{"compound": "Ca4La2AlInO2", "space_group": "I4/mmm, No. 139", "method": "HISS", "density of states N(E) averaged over approximately EF ± 0.2 eV [states/eV per atom]": 0.116}
{"compound": "Rh2In2Sn", "space_group": "P-3m1", "method": "HSE06 hybrid DFT", "density of states N(E) averaged over approximately EF ± 0.2 eV [states/eV per atom]": 0.338}